Formula & Case & Method & Remark & Harmonic wavenumber [cm-1] \\
\hline
α-cristobalite SiO$_2$(101) with a single-silanol density of 4.9 nm⁻² & band of the bend of OH bonded to Si (mixed with the Si-O stretch of OH bonded to Hf and Si; motion of the slab's own bonds; one mode per cell) at the reacting site after the step O-Hf(OMe)3* + H2S → O-Hf(OMe)2(SH)* + MeOH (earlier: Hf(OMe)4 monomer binds at O-H and loses OMe as MeOH), cell covering 1.6 square nanometres & rev-vdW-DF2 & such values missed their lab check in r2SCAN+rVV10; the product may have lower forms; less sure, as it couples to atoms that were held & 828 \\